Computed values

EAM (force field) gives FeCu [P4/mmm] (remark: doubtful: it relaxed to a cell whose proportions differ from the given one's by over 8%) a c44 of 73.74 GPa, a νH of 0.374, an isotropic aggregate VP of 4.510 km s⁻¹, a shear sound speed (polycrystalline) of 2.025 km s⁻¹ and an elastic-constant Debye temperature TD of 298.2 K.